DFT results

LaY3Cr4O12 (Pm)
functional: r²SCAN+U
mean electron mass: 1.30 m_e

SrPdNpO6 (P-31c)
functional: r²SCAN
mean electron mass: 6.30 m_e

monoclinic La2NpPuN6 (P21/c, no. 14)
functional: r²SCAN
mean electron mass: 6.50 m_e

triclinic C12H32CuLi2O18 (P1, no. 1)
functional: r²SCAN+rVV10
mean electron mass: 15.00 m_e